Calculated properties

PBE+D3 predicts that α-NaAlO2 (R-3m, no. 166) has a V/N of 9.5 Å³ per atom.
PBE+D3(BJ) gives Pt2SSe2Te (Pm) (-2.4% biaxial strain in the (100) plane) a V/N of 20.2 Å³ per atom.
Stillinger-Weber (force field) predicts that trigonal cadmium zinc telluride (CdZn2Te3) (P3m1, no. 156) has a V/N of 30.1 Å³ per atom.
PET-OMat-S (machine-learned potential) predicts that trigonal indium gallium phosphide (InGaP2) (P3m1, no. 156) (under biaxial strain of +0.8% in the (0001) plane) has a V/N of 24.0 Å³ per atom.